Computed values

## CdTe, fluorine incorporated on the tellurium sublattice, charge +1, atom: Cd with 3 Te at 2.76 Å, 4.1 Å from the defect
r²SCAN results
Bader charge of Cd (ground state): 0.59 e
change in the Bader charge of Cd (from the perfect crystal): -0.01 e

## single Cd atom on freestanding 1T-ZrS2 monolayer with one S vacancy in the top S layer, adsorption geometry, approach from the underside
r²SCAN+rVV10 results
Bader charge of Cd: 0.08 e
Hirshfeld moment of Cd: 0.00 μB
net spin moment: 0.0 μB
shortest Cd-S distance: 3.52 Å

## Ir (space group Fm-3m, no. 225), cadmium diffusion by exchange with a vacancy, occupying the Ir lattice site, associated with a missing Ir atom
r²SCAN results
Bader charge of Cd (at the transition state): 0.61 e
magnetic moment of Cd (at the transition state): 0 μB
relaxation volume (at the transition state): 2.3 Å³
shortest Cd-Ir distance (at the transition state): 2.70 Å